Ba2WInO6 (space group Fm-3m), La substituting for Ba, 1 in 8 by DFT-PBEsol (remark: doubtful: the average over energy may be far from the value at the Fermi level itself, and can even change the other way) → electronic density of states near the Fermi level (within about 0.4 eV) 0.574 states/eV per atom
HfVGa, thin film exposing the (100) face, ~9 Å thick, indexed on the ordered crystal's axes by DFT (r2SCAN) → electronic density of states near the Fermi level (within about 0.2 eV) 0.956 states/eV per atom
Y8Ag2Ga, thin film exposing the (100) face, ≈8-Å-thick layer with the outermost Ag substituted by Cu, indices in the ordered crystal's lattice basis by mBEEF → work function 3.14 eV
triclinic niobium trisulfide, two-dimensional crystal, 1L by HSE06+D3 → ionization potential (IP) 5.43 eV
Rh3Sn4, (100) film, about 12 Å thick by WC → calculated band gap 0.00 eV
AuAg(1 1 0) surface (space group Pmma), 12.2 Å thick layer by rev-vdW-DF2 (remark: doubtful: it includes the strain energy of another functional's geometry) → specific surface energy 1.22 J/m²
AlNbC2 (space group R-3m), (11-20) surface, 9.3 Å film by hybrid DFT (HSE06) → work function 4.29 eV
YbPdBi (space group F-43m), (110) surface, 7.0 Å film by MACE-MPA-0 (machine-learned potential) → specific surface energy 0.83 J/m²
YWN3 (space group Ama2), (100) surface, 3.7 Å film by hybrid DFT (HSE06) → average nearest-neighbor distance ⟨d_NN⟩ 1.892 Å, geometric slab thickness excluding atomic radii 2.339 Å, shortest interatomic distance 1.808 Å
ZrCo2P2 (space group P-3m1) by MS-PBEl → electronic density of states near the Fermi level (within about 0.2 eV) 0.825 states/eV per atom
MnAs2F12 (space group P-1), sheet, 1 layer by rVV10 → conduction band minimum below the vacuum level 6.46 eV
NbNi2Al(1 1 0) surface (space group P4/mmm), 17.6 Å thick layer by MVS → electronic density of states near the Fermi level (within about 0.2 eV) 0.649 states/eV per atom
HfAu4Ga (space group Cmmm) by DFT-PBEsol → ΔH_f -0.40 eV atom⁻¹
K2CdSnS4 (space group I-4) by DFT (r2SCAN) → ΔH_f -1.04 eV atom⁻¹
Ni2CuSb (space group Fm-3m), (110) surface, 8.3 Å film by HSE12s+SOC (remark: doubtful: it includes the strain energy of another functional's geometry) → specific surface energy 1.21 J/m²
Zr2Pt2AlBi (space group I-42d) by DFT (r2SCAN) → average electron effective mass 0.76 m0